Within r2SCAN+rVV10 with HSE06 band edges, cubic Dy$_{2}$O$_{3}$(110) deposited on cubic HfO$_{2}$(110) (remark: 4f levels left out) is found to have a valence-band offset (Dy$_{2}$O$_{3}$ minus HfO$_{2}$) of -0.62 eV and a conduction-band offset (Dy$_{2}$O$_{3}$ minus HfO$_{2}$) of -0.56 eV.